Calculated properties

[HSE06 on r2SCAN geometries] a-In-Ga-O (cation ratio In:Ga = 3:1), O atom (bonded to 3 In and 1 Ga; 3.00 Å from the defect) at an O vacancy (charge +2; the missing O was bonded to 2 In and 1 Ga; nearest metals Ga at 2.0 Å, In at 2.5 Å, In at 3.0 Å, In at 3.2 Å and Ga at 3.4 Å) (remark: such values missed their lab check; a learned potential made the glass; includes a lasting rearrangement of the glass): ¹⁷O quadrupole coupling C_Q (eQV_zz/h) = 2.57 MHz